Computed values

Compound & Symmetry & System & Functional & Remark & Result \\
\hline
LaPt$_{2}$Si$_{2}$ & P4/nmm & r2SCAN-relaxed structure & r2SCAN + spin-orbit coupling + Boltzmann transport with a constant mean free path & the same calculation in r2SCAN missed its lab check; the mean Hall coefficient's sign depends on the scattering that is assumed; so anisotropic that a polycrystal's value can lie far from the mean & apparent carrier density 1/(e·abs(⟨R$_{H}$⟩)) at 295 K 3.45 ×10²² cm⁻³; Hall mobility per nanometre of carrier mean free path (T = 295 K) 1.25 cm²/(V s) \\
W on the Ni site at the Σ3 (112)[1-10] symmetric tilt grain boundary of CsCl-type NiAl & - & segregant areal density 1.24 nm^-2 & DFT-PBEsol & not checked against measurements & segregation energy at the most favorable site relative to the corresponding bulk NiAl site, negative if segregating -0.59 eV \\
4H-SiC & - & Pd$_{Si}$, Si_h site, net magnetic moment 2 μB when the charge is 0 and 3 μB when it is -1 & DD-r2SCAN & such values missed their lab check & vertical emission energy for radiative capture of an electron by the defect in charge state 0 1.60 eV; vertical photoionization energy for electron emission from charge state -1 2.17 eV; E$_{em}$^vert (h⁺ capture, initial q = -1) 1.34 eV; vertical absorption energy for exciting a valence band electron to the defect at charge 0 1.91 eV \\
borosilicate glass with an atomic ratio B:Si = 4:15 (modeled as Si$_{30}$B$_{8}$O$_{72}$) & - & reaction Si-O + H2O → Si-OH + H-O of one molecule with one Si-O bond, at the bond with the lowest TS energy found & PBE0-D3(BJ) on r2SCAN+rVV10 geometries & barely checked against measurements; the glass is a bond-switching model; probably about 0.2 eV too low, to judge by coupled cluster on molecules & E$_{act}$ with respect to the molecule's most favorable state next to the bond 0.55 eV \\
reaction Ru(C2H5)Cp(CO)2* + H* → Ru(C2H5)(CO)2* + CpH* on Ru(0001) precovered with 10.1 H per nm² & - & 1.59 nm² of surface per periodic cell & harmonic transition-state theory on optB88-vdW//rev-vdW-DF2 & the same calculation in rev-vdW-DF2 missed its lab check on clean surfaces' barriers; the layer rearranges into a higher form than its reference, and a lower one may exist; the search may have missed a lower arrangement of the layer; a lower path, on which other bonds change too, may exist; only an estimate, as no saddle converged; may be too fast, as any rise to the separated fragments isn't counted & log10 of the site-normalized forward rate constant in s⁻¹ at unit coverages, 200 °C -8.6; log10 of the site-normalized forward rate constant in s⁻¹ at unit coverages, 300 °C -4.7; log10 of the site-normalized forward rate constant in s⁻¹ at unit coverages, 400 °C -2.0 \\
CoCl$_{2}$(10-14) & - & top Co atom (originally bonded to 5 Cl) carrying 2 hfac (the surface has 2 Cl fewer), simulation cell with a 1.49 nm² cross-section parallel to the surface & r2SCAN+rVV10 & crowded by its periodic images & Bader net atomic charge (NAC) of Co 1.36 e; Q$_{Bader}$(ligands, total) -1.51 e; outward relaxation of the Co atom 0.38 Å; shortest Co-surface bond distance, d$_{min}$ 2.40 Å; residual coordination number of the Co atom to the surface 3 \\
Si & - & H$_{i}$-C$_{i}$ associate, charge 0, C1 symmetry, local vibrational mode: the highest of 7, mainly a stretch of C-H & DFT (r2SCAN) & - & mode frequency (harmonic) 2946 cm^-1; harmonic vibrational frequency (64-site supercell, single k-point) 2968 cm^-1; ω$_{harm}$ (defect H → D) 2159 cm^-1; harmonic frequency with ¹³C substituted for ¹²C at the defect C atom 2937 cm^-1 \\
alpha-quartz SiO2 & P3221 & Y on Si's site, net spin 2 μB at charge +1 and 1 μB at charge 0 & DFT (r2SCAN) & it has rearranged away from the named sites; the same atoms are lower as another defect; such values missed their lab check & effective phonon energy ħΩ in charge state +1, along the +1/0 configuration coordinate 14 meV; structural relaxation energy of the q = 0 state from the atomic positions of the q = +1 state 1.22 eV; Huang–Rhys factor for lattice relaxation after the charge-state change +1 → 0, evaluated in charge state 0 58; effective phonon energy ħΩ in charge state 0, along the +1/0 configuration coordinate 16 meV; FWHM at 0 K of the luminescence from electron capture by a centre of charge +1 0.54 eV \\
one Ga atom on free-standing pristine monolayer 1T-HfS2 & - & - & RPBE on r2SCAN+rVV10 geometries & the same calculation in r2SCAN+rVV10 missed its lab check; may not be converged & relative energy of the permeation transition state (reference: isolated atom) 2.48 eV \\
the gas-phase reaction RuCpI(CO)2 → RuCp(CO)2 + I & - & - & a collision-limit estimate on CCSD(T)//PBE0-D3(BJ) & not checked against measurements & maximum possible log10 k∞ at 200 °C, k∞ in s⁻¹ -10.3; maximum possible log10 k∞ at 300 °C, k∞ in s⁻¹ -5.6; maximum possible log10 k∞ at 400 °C, k∞ in s⁻¹ -2.2 \\
one He atom on free-standing graphene with a six-atom hole (one ring) whose 6 rim atoms are replaced by O & - & - & RPBE-D3(0) on r2SCAN+rVV10 geometries & r2SCAN+rVV10 missed its lab check on the few such cases measured & ΔE$_{ads}$ in the physisorption well (negative when bound) -0.036 eV \\
gas-phase reaction Rh(MeCp)(CO)2 + NH3 → Rh(NH2)(CO)2 + MeCpH & - & - & transition-state theory on r2SCAN-D4//PBE0-D3(BJ) & not checked against measurements; the saddle lies below the separated products; the barrier from the reactants' complex may be much higher & log10(k′/s⁻¹), with k′ the pseudo-first-order rate constant at 100 Pa co-reactant and 200 °C -10.2; log10(k′/s⁻¹), with k′ the pseudo-first-order rate constant at 100 Pa co-reactant and 300 °C -7.2; log10(k′/s⁻¹), with k′ the pseudo-first-order rate constant at 100 Pa co-reactant and 400 °C -5.8 \\